Calculated properties

LiInP2O7 (P21); DFT (r2SCAN); elastic stiffness constant C46: -9.3 GPa
Ca5Ga2Ge5 (C2/m); DFT (r2SCAN); avg. Bader charge (Ca): 1.37 e; avg. Bader charge (Ga): -0.39 e; avg. Bader charge (Ge): -1.22 e